| Compound | Symmetry | Case | Theory | QTAIM charge of the Br atom with the defect in the +2 charge state [e] | QTAIM charge of the Br atom with the defect in the 0 charge state [e] |
|---|---|---|---|---|---|
| Al₄Sb₃As | No. 215 | point defect Br_Sb, ordered alloy | r2SCAN+rVV10 | -0.87 | -0.92 |